crystal; symmetry; case; observed; functional; remark; result
W2MoCo3; Pmm2, orthorhombic; (110) surface, film thickness 4.3 Å; -; AM05; -; calculated energy band gap 0.00 eV
delta-strontium metasilicate; -; K on the Sr site (K_Sr) (site 3 of 3), 1/6 substitution; -; SevenNet-l3i5 (machine-learned potential); -; energy of substitution 4.08 eV
BaCaGa; P4/nmm, tetragonal; neutral Ca self-interstitial (Ca_i), 24-atom host supercell, chemical potentials taken from the elemental phases; -; DFT (LDA); doubtful: it includes the strain energy of another functional's geometry; E_f -0.13 eV
Ca2Zn7In; C222, orthorhombic; Cd on the Zn site (Cd_Zn) (site 3 of 5), 1/21 substitution; -; hybrid DFT (HSE06); -; D(E) averaged from about 0.4 eV below to about 0.4 eV above EF 0.358 states/eV per atom
TiNb3Ga2; -; film, in (010) orientation,, ~13 Å thick, indexed on the ordered crystal's axes, outermost Ga replaced by In; -; hybrid DFT (HSE06); -; E_vac − EF 4.48 eV
ordered AlP0.8Sb0.2; I-4, tetragonal; -; -; DFT (PBEsol); -; "calculated largest energy gap near the Fermi level 1.280 eV; calculated highest occupied to lowest unoccupied eigenvalue gap 1.280 eV"
In3Te4; R-3m; -; a = 4.27, c = 40.9 Å (hR7); r2SCAN+rVV10; -; "unit cell dimension a 4.271 Å; cell parameter along the c axis 41.22 Å"
Ag3Cu; P-6m2; (11-20) surface, 4.2 Å film; -; HSEsol; doubtful; E_vac − EF 4.32 eV
Cs2ZnSnTe4; I-42m; (100) surface, 9.0 Å film; -; r2SCAN+SOC; -; ionization potential 5.22 eV
PbFCl-type cerium oxychloride; -; (100) surface, film thickness 4.0 Å; -; DFT (PBEsol); -; "mean NN distance 2.462 Å; slab thickness d between the centres of the outermost atoms 3.147 Å; closest atom–atom distance 2.241 Å"
YRhPt2; P4/mmm, tetragonal; neutral Pt vacancy defect (Vac_Pt), 32-atom host supercell, chemical potentials taken from the elemental phases; -; PET-OMAD-S (machine-learned potential); -; E_f 1.94 eV
SrIrSi; P2_13, cubic; (001) surface, film thickness 9.7 Å; -; r2SCAN+D3(BJ); -; surface energy σ 1.28 J/m^2
Hf3RhS6; R-3, rhombohedral; (11-20) surface, film thickness 12.1 Å; -; r2SCAN+SOC; doubtful: it includes the strain energy of another functional's geometry; surface energy σ 0.72 J/m^2
Na3H2I; Immm, orthorhombic; (100) surface, film thickness 8.6 Å; -; DFT (PBEsol); -; CBM depth below vacuum 1.18 eV
Fe2GaSi; P4/mmm, tetragonal; -; -; DFT (r2SCAN); doubtful; spin polarization P close to the Fermi level -17.76 %
PtCu5Zn6; Immm; (001) surface, 5.7 Å film; -; DFT (r2SCAN); -; D(E) averaged from about 0.2 eV below to about 0.2 eV above EF 0.367 states/eV per atom
Mg6ZnAl; C2/m, monoclinic; Ga on the Zn site (Ga_Zn), 1/4 substitution; -; DFT (r2SCAN); -; "unit cell dimension a 6.105 Å; lattice parameter b 6.104 Å; cell parameter along the c axis 9.224 Å; avg. dopant–NN distance (12 neighbors) 2.988 Å; lattice volume change on a per-atom basis 0.265 %"
VWFe2; -; (110) film, about 8 Å thick, with Ni for the outermost Fe; -; hybrid DFT (HSE06); -; calculated energy band gap 0.00 eV
HfTa5Mo6; Immm, orthorhombic; neutral Hf antisite on the Ta site (Hf_Ta) (site 1 of 3), 24-atom host supercell, chemical potentials taken from the elemental phases; -; hybrid DFT (HSE06); doubtful: it includes the strain energy of another functional's geometry; E_f 0.81 eV
TaCo5; Cmmm, orthorhombic; Hf on the Ta site (Hf_Ta), 1/6 substitution; -; PBEsol+DMFT; -; "largest long-lived d-shell local moment in the paramagnetic state 0.601 μ_B; largest equal-time local magnetic moment of any d shell 1.551 μ_B"
YMoN3; Pmc2_1, orthorhombic; (010) surface, film thickness 11.8 Å; -; SevenNet-l3i5 (machine-learned potential); -; surface energy σ 0.57 J/m^2
Pt5SiBi; P4/mmm, tetragonal; neutral Pt vacancy defect (Vac_Pt) (11-fold site), 28-atom host supercell, chemical potentials taken from the elemental phases; -; r2SCAN+SOC; doubtful: it includes the strain energy of another functional's geometry; E_f 0.69 eV
MgY3Ir3Zn2; Amm2, orthorhombic; (010) surface, film thickness 18.3 Å; -; hybrid DFT (HSE06); doubtful: it includes the strain energy of another functional's geometry; surface energy σ 1.41 J/m^2
thallium hexachloroplatinate; Fm-3m, cubic; (111) surface, film thickness 11.2 Å; -; DFT (PBEsol); -; calculated energy band gap 1.58 eV
HfTaSn2S8; C2/m; In substituting for Sn, 1 in 4; -; r2SCAN+D3(BJ); -; "unit cell dimension a 23.92 Å; lattice parameter b 3.583 Å; cell parameter along the c axis 6.229 Å; avg. dopant–NN distance (6 neighbors) 2.581 Å; lattice volume change on a per-atom basis -1.285 %"
HfSnGe2O8; Pm; S substituting for O (site 6 of 8), 1 in 32; -; DFT (PBEsol); -; energy of substitution 3.85 eV
zirconium molybdate; C2/c, monoclinic; Ta on the Zr site (Ta_Zr), 1/4 substitution; -; DFT (r2SCAN); -; energy of substitution 2.58 eV
VMo2C2; R-3m; (11-20) surface, 7.4 Å film; -; DFT (LDA); -; D(E) averaged from about 0.2 eV below to about 0.2 eV above EF 0.754 states/eV per atom
CsK2AsO4; I-42m, tetragonal; (100) surface, film thickness 12.7 Å; -; DFT (PBEsol); -; calculated Eg^dir 3.115 eV
FeSeO4; Pmn21; -; -; SevenNet-l3i5 (machine-learned potential); not the ground state; frequency of the lowest Γ-point optical mode (negative values denote imaginary frequencies) 74.66 1/cm
Mn2GaGe; I4mm, tetragonal; -; -; hybrid DFT (HSE06); -; "D(E) averaged from about 0.2 eV below to about 0.2 eV above EF 0.396 states/eV per atom; spin polarization P close to the Fermi level -38.14 %; highest spin magnetic moment among all atomic sites 3.879 μ_B"
rutile tin dioxide; P4_2/mnm, tetragonal; Te on the Sn site (Te_Sn), 1/8 substitution; -; DFT (r2SCAN); -; "unit cell dimension a 4.793 Å; cell parameter along the c axis 3.234 Å; avg. dopant–NN distance (6 neighbors) 2.143 Å; lattice volume change on a per-atom basis 2.470 %"